According to PET-MAD-S 1.6 (machine-learned potential), Nb3Al2 in P4/mbm, no. 127 (remark: without LO-TO splitting) has a highest optical phonon frequency at Γ of 486 cm^-1.
At the LDA level, the (110) surface of ZrTiCoPd in P4mm (6.3 Å film) (remark: doubtful: it includes the strain energy of another functional's geometry) shows a surface energy of 2.13 J/m².
According to SevenNet-0 (machine-learned potential), NbW3Co2Ni2Ge4 in Pm, no. 6 has a bulk elastic modulus of 211 GPa.
At the N12 level, In3Ga5P7As in Pmm2, no. 25 shows a theoretical widest band gap in the vicinity of the Fermi level of 0.993 eV and a theoretical energy of the lowest unoccupied state relative to the highest occupied state of 0.993 eV.
At the r²SCAN level, the (110) surface of CrTiZrN3 in I4mm, no. 107 (8.7 Å film) shows a surface energy of 1.15 J/m².
At the HSE12 level, InRhF6 in C2/m, no. 12 (remark: doubtful) shows an electron band mass of 1.51 m_e.
According to AM05, the (010) surface of NaLiZnSe2 in C2/m, no. 12 (6.1 Å film) (remark: doubtful: it includes the strain energy of another functional's geometry) has a surface energy of 0.54 J/m².
According to mBEEF, the (100) surface of BaMgY2O5 in Immm, no. 71 (7.5 Å film) (remark: doubtful: it includes the strain energy of another functional's geometry) has a surface energy of 1.16 J/m².
At the PBEsol level, LiCdPSe4 in I-4 shows a bulk elastic modulus of 22 GPa.
According to WC, HfTaSi in I4/mmm, no. 139 has a theoretical energy gap of 0.00 eV.
According to SevenNet-0 (machine-learned potential), YWN3 in C2/m (remark: doubtful: it relaxed to a cell whose proportions differ from the given one's by over 8%) has a G_VRH of 42.38 GPa, a Young's modulus (Voigt–Reuss–Hill average) of 113.5 GPa, a Poisson's ratio (Voigt–Reuss–Hill average) of 0.339, a longitudinal acoustic velocity (polycrystalline average) of 4.915 km s⁻¹, a polycrystalline transverse sound velocity of 2.424 km s⁻¹ and an elastic Debye temperature θ_D of 332.3 K.
According to r²SCAN, the neutral point defect Va(Ge) in ordered Sn0.5Ge0.125Si0.375 in P1, no. 1 (32-atom cell, from the pure elements) has an E_f of 1.24 eV.
According to HSE06, SrNi4Ga2 in I4/mcm, no. 140 has a density of electronic states g(E) within roughly 0.4 eV on either side of the Fermi level of 0.479 states/eV per atom.
According to r²SCAN, the point defect Cd(Na) in K3NaCu2As2 in Pm, no. 6 (1 in 4) has an a-axis lattice constant of 6.143 angstrom, a unit cell dimension b of 5.592 angstrom, a lattice parameter c of 6.311 angstrom, an average distance from the dopant site to its 14 nearest neighbors of 3.480 angstrom and a volumetric strain based on volume per atom of 0.598 %.
According to LDA, the (001) surface of CeRuSn in C2/m, no. 12 (19.2 Å film) has a workfunction of 4.33 eV.
According to MVS, the (11-20) surface of CaCu3 in R-3m (8.2 Å film) has a workfunction of 3.67 eV.
According to r²SCAN, the (010) surface of Co6Al5Ge in Cmmm, no. 65 (6.0 Å film) has a net magnetic moment μ of 0.29 Bohr magnetons per atom.
At the HSE06 level, CoAg3Cu2 in C2/m, no. 12 shows a net magnetic moment μ of 0.32 Bohr magnetons per atom.
According to r²SCAN, the (010) surface of TiV2C2 in Immm, no. 71 (4.0 Å film) has a workfunction of 3.91 eV.
At the r²SCAN level, a neutral H interstitial in CuCoCr4S8 in F-43m (28-atom cell, from the pure elements) shows an E_f of 0.66 eV.
At the r²SCAN level, P substituting for S in Co2AgS4 in I41/amd (1 in 16) shows a substitution energy E_sub of 0.75 eV.
At the r²SCAN level, AgTeI in C2/m, no. 12 shows a m_h* (harmonic average over directions) of 1.883 m_e.
At the r²SCAN level, Ti4Fe4Co3IrIn4 in P-43m, no. 215 shows a density of electronic states g(E) within roughly 0.4 eV on either side of the Fermi level of 0.399 states/eV per atom and a TiFeIrIn–TiFeCoIn mixing energy (F-43m endmembers as reference) of 4.774 meV/atom.
According to r²SCAN, the (100) surface of Sc2Ge in P4/nmm, no. 129 (10.1 Å film) has a workfunction of 3.24 eV.